Computed values

| crystal | theory | remark | result |
|---|---|---|---|
| exchange reaction NbBr5(g) + AlH3(g) → NbHBr4(g) + AlH2Br(g) | PBE0-D3(BJ)//ωB97X-D3(BJ) | not checked against measurements | ΔrH(298 K) -64.2 kJ mol⁻¹ |
| gas-phase oxidative addition Mo(CH2CHCH2)Cp(CO) + SiH4 → MoH(CH2CHCH2)(SiH3)Cp(CO) | r2SCAN-D4//ωB97X-D3(BJ) | the same calculation in ωB97M-V missed its lab check on transition metals' reaction enthalpies; the bond is only partly broken in the product | ΔrH(298 K) -123.3 kJ mol⁻¹ |
| gas-phase reaction MoCpEt(CO)3 + H2 → MoCpH(CO)3 + C2H6 | CCSD(T)//PBE0-D3(BJ) | not checked against measurements | ΔH_rxn at 298 K -86.2 kJ mol⁻¹ |
| gas-phase protolysis Al(N(CH3)2)3 + HCOOH → Al(N(CH3)2)2(HCOO) + HN(CH3)2 | PW6B95-D3(BJ)//ωB97X-D3(BJ) | - | ΔrH(298 K) -108.6 kJ mol⁻¹ |